trigonal K1 Mg2 S2 Sc1 Se2 (P-3m1) / HSE06 hybrid DFT / calculated least direct gap: 3.11 eV